Computed values

rutile TiO2 with 2 Sc for Ti and 1 O vacancy in 8 formula units, lowest arrangement found, (110) film clamped to the lattice of IrO2, space group Imm2
functional: DFT-PBEsol
remark: not checked against measurements; for one orientation of the dopants; the film keeps a shear from its dopants' order
in-plane strain imposed via the basal lattice parameter (positive = tensile): -3.75 %
film in-plane strain set through cell parameter c (positive in tension): 3.66 %